According to PBEsol, with faces that a learned potential relaxed and DFT didn't, Li3Ir8Ge5 (Pm-3m) has a formation energy of a 5 nm particle, from slabs that a learned potential relaxed and DFT didn't of -0.142 eV per atom.

At the r2SCAN, with faces that a learned potential relaxed and DFT didn't level, La3O (P6_3/mcm) shows a formation energy of a 5 nm particle, from slabs that a learned potential relaxed and DFT didn't of -1.231 eV per atom.

At the r2SCAN+rVV10, with faces that a learned potential relaxed and DFT didn't level, La3BiN (Cmcm) shows a formation energy of a 5 nm particle, from slabs that a learned potential relaxed and DFT didn't of -0.974 eV per atom.

According to r2SCAN+rVV10, with faces that a learned potential relaxed and DFT didn't, NaSiB3 (R-3m) has a formation energy of a 5 nm particle, from slabs that a learned potential relaxed and DFT didn't of 0.010 eV per atom.